Calculated properties

Within ωB97M-V//r²SCAN+rVV10, the reaction O-Mn(iPr-amd)* + NH3 → O-Mn(NH2)* + HiPr-amd (co-reactant's ligand exchange; following O-H* + Mn(iPr-amd)2 → O-Mn(iPr-amd)* + HiPr-amd; the grafted Mn is bonded to one O and one OH of the surface; iPr-amd = N,N'-diisopropylacetamidinato) on α-cristobalite SiO2(101) terminated by 4.9 non-geminal single silanol groups per nm² (1.63 nm² cell) (remark: not checked against measurements) is found to have an energy of adsorption before reaction, with negative values for bound states of -0.87 eV, a reaction energy from separated reactants to separated products, best site found of 0.99 eV and a reaction energy ΔE, separated reactants → adsorbed products (before desorption) of 0.03 eV. The reaction O-H* + SiH3Me → O-SiH2Me* + H2 (first ligand exchange) on hydroxylated α-Al2O3(0001) slab carrying 15.3 bridging OH groups per square nanometre (1.37 nm² cell) was studied in HSE06-D3(BJ)//r²SCAN+rVV10 (remark: not checked against measurements), where its energy change on reactant adsorption (adsorbed minus separated) equals -0.45 eV, its net energy change from isolated reactants to isolated products equals -0.81 eV, its overall reaction energy at the most favourable site found (isolated reactants → isolated products) equals -1.07 eV, its ΔE (separated reactants → adsorbed products, before desorption) equals -0.93 eV and its ΔE for desorption of the volatile product equals 0.12 eV. Within r²SCAN+rVV10, the etch step (*N)3SiF + HCl(g) → (*N)2SiClF + *NH (HCl breaking the Si-N back bond) on a-Si3N4 surface at coverages of 4.3 nm⁻² for NH2 and 4.3 nm⁻² for NH (at the Si that starts bonded to F at 1.60, N at 1.73, N at 1.76 and N at 1.78 Å, whose 1.73 Å bond breaks, 1.16 nm² cell) (remark: not checked against measurements; a proton is already shared or passed in the adsorbed state; one patch of a glass that a learned potential made; one site of one small amorphous model; the surface is metastable, as it has a lower form) is found to have an energy change on adsorption of the intact reactant (negative if bound) of -1.13 eV. Within HSE06-D3(BJ)//r²SCAN+rVV10 with a ωB97M-V cluster correction, the reaction Si-H* + AlMe2Cl → Si-Me* + AlHMeCl (ligand's swap with surface hydrogen) on H-saturated Si(100)-2×1 (two H per dimer, one on each Si) (1.18 nm² cell) (remark: not checked against measurements) is found to have an energy change on reactant adsorption (adsorbed minus separated) of -0.64 eV, a net energy change from isolated reactants to isolated products of 0.03 eV, a ΔE (separated reactants → adsorbed products, before desorption) of -0.56 eV and a ΔE for desorption of the volatile product of 0.59 eV. Within r²SCAN+rVV10, the etch step I(g) → I (on its neighbour Ge), with the surface's Ge-Ge parted (the first reaction of I• near the Ge-Ge back bond of (*Ge)GeI3; once the site has reacted with 2 HI) on Ge(111) with one H on each top Ge atom (1.25 nm² cell) (remark: not checked against measurements; without the halogen atom's spin-orbit coupling) is found to have an energy of adsorption before the reaction step (negative if bound) of -0.68 eV.